Computed values

manganite (HMnO₂), zinc-for-manganese substitution, 12.5% Zn
functional: PBEsol
remark: not the ground state
total magnetic moment per cell: 27 μ_B
largest on-site spin moment: 3.681 μ_B

(010)-oriented Mo2 Si6 W1 surface in #71, 7.8 Å film
functional: PBEsol
γ_surf: 2.65 J m⁻²

(010)-oriented Ge1 O4 Sn1 surface in #65, 13.1 Å film
functional: PBE+D3(BJ)
CBM depth below vacuum: 6.40 eV

Ga3 In1 S1 Se3 in #156, neutral vacant gallium site (site 3 of 3), 32-atom cell
functional: PBE+D3(BJ)
average outward movement of the atoms coordinating the defect site: -0.449 Å
maximum host-atom displacement: 0.857 Å

Al7 As5 P2 in #160
functional: vdW-DF-cx
calculated largest spacing between adjacent energy levels near the Fermi level: 1.421 eV
calculated occupied-unoccupied gap: 1.421 eV

Heusler TiRu2Al in Fm-3m
functional: r²SCAN
mean density of states in a window of roughly ±0.2 eV centred on EF: 0.846 states/eV per atom
mean Fermi speed: 3.507 10⁵ m/s

Hf4 Se9 Te1 Zr1 in #156
functional: PBEsol
remark: doubtful
mean density of states in a window of roughly ±0.4 eV centred on EF: 0.141 states/eV per atom

alpha-magnesium
functional: SCAN
mean density of states in a window of roughly ±0.4 eV centred on EF: 0.358 states/eV per atom

Ge4 Pd3 Pt1 in #6
functional: r2SCAN+rVV10
mean density of states in a window of roughly ±0.4 eV centred on EF: 0.251 states/eV per atom

titanium orthosilicate (TiSiO₄) in #26, (010) slab, 15.3 Å film
functional: LDA
remark: doubtful: it includes the strain energy of another functional's geometry
γ_surf: 1.56 J m⁻²

FeCo4 in Immm, (001) surface, 6.3 Å film
functional: PBE
magnetization M: 1.94 μ_B/atom

Mo4 S3 Se4 Te1, ultrathin sheet
functional: Stillinger-Weber (force field)
alloy formation energy referenced to the corresponding MoSSe and MoTeSe sheets: 15.23 meV per atom